Calculated properties

Crystal, Space group, System, Functional, Remark, Result
α-Ga2O3, R-3c, "La on Ga's site, neutral, La relaxed off the site, 1e20 defects/cm³", r²SCAN + T-matrix and Boltzmann transport, this method missed its lab check; the change in the bonds probably reaches beyond the atoms calculated, mean phonon-defect scattering rate (1.5 THz) 1.6 ns⁻¹; mean phonon-defect scattering rate (2 THz) 7.5 ns⁻¹; mean phonon-defect scattering rate (3 THz) 110 ns⁻¹; mean phonon-defect scattering rate (4 THz) 110 ns⁻¹; mean phonon-defect scattering rate (6 THz) 90 ns⁻¹; mean phonon-defect scattering rate (8 THz) 150 ns⁻¹
Rh(CO) adsorbate on Rh(100), -, -, optB88-vdW//rev-vdW-DF2, the same calculation in rev-vdW-DF2 missed its lab check, "formation energy (against Rh(s), CH4(g), H2O(g) and H2(g)) 1.49 eV"